DFT results

| compound | symmetry | case | theory | result |
|---|---|---|---|---|
| WMo2ReS8 | Pmm2 | - | PBE+D3(BJ) | unit-cell parameter a 3.136 Å; b 12.07 Å; c-axis lattice parameter 5.458 Å |
| (0001)-oriented trilithium bismuthide surface | No. 194 | 12.7 Å film | PBE+D3(BJ) | electron affinity 2.36 eV |